DFT results

Calculations on the (101) surface of AgCu5Zn4 (space group P4/mmm) (thickness t = 5.7 Å) with LDA (remark: doubtful: the k-mesh, or the interpolation on it, may be too coarse) yield a DOS within ~0.2 eV of EF of 0.348 states/eV per atom.
Calculations on the (11-20) surface of Ti4ZnGeC2 (space group P-6m2) (thickness t = 4.6 Å) with LDA yield a DOS within ~0.2 eV of EF of 0.650 states/eV per atom.
With HSE06, we obtain for a film with its surfaces parallel to the (110) planes of TiMo2 (about 11 Å thick, with tantalum in place of the outermost titanium) (remark: doubtful) a DOS within ~0.2 eV of EF of 0.559 states/eV per atom.
Calculations on the (101) surface of Ba5Ca (space group P4/mmm) (thickness t = 13.7 Å) with HSE06 yield a DOS within ~0.2 eV of EF of 1.241 states/eV per atom.
With r²SCAN, we obtain for the (001) surface of CaPt4Ge2 (space group P42/mnm) (5.9 Å film) a DOS within ~0.2 eV of EF of 0.345 states/eV per atom.
Calculations on the (110) surface of CoNi4 (space group I4/m) (thickness t = 7.8 Å) with r2SCAN+rVV10 yield a DOS within ~0.2 eV of EF of 1.049 states/eV per atom, an electron spin polarization in an energy window around EF of -71.08 % and a max. atomic spin moment ms of 2.056 μB.
With BEEF-vdW, we obtain for the (100) surface of TaCo3 (space group I4/mmm) (thickness t = 5.4 Å) a DOS within ~0.2 eV of EF of 1.440 states/eV per atom, an electron spin polarization in an energy window around EF of -38.09 % and a max. atomic spin moment ms of 1.594 μB.
Calculations on Sc4AsSe4 (space group I4/m) with PBEsol yield a DOS within ~0.2 eV of EF of 0.280 states/eV per atom.
With PBEsol, we obtain for the (110) surface of Rh2CoSe6 (space group C2/m) (thickness t = 3.6 Å) a DOS within ~0.2 eV of EF of 0.585 states/eV per atom, an electron spin polarization in an energy window around EF of -34.30 % and a max. atomic spin moment ms of 0.861 μB.
Calculations on the (010) surface of Mo2Si3Ge (space group Amm2) (6.8 Å film) with r²SCAN yield a DOS within ~0.2 eV of EF of 0.613 states/eV per atom.
With r²SCAN, we obtain for the (0001) surface of RhCo3 (space group P63/mmc) (thickness t = 6.1 Å) a DOS within ~0.2 eV of EF of 0.854 states/eV per atom and a max. atomic spin moment ms of 2.123 μB.
With HSE06, we obtain for the (111) surface of Ir3Rh (space group Pm-3m) (thickness t = 17.6 Å) (remark: doubtful) a DOS within ~0.2 eV of EF of 0.859 states/eV per atom.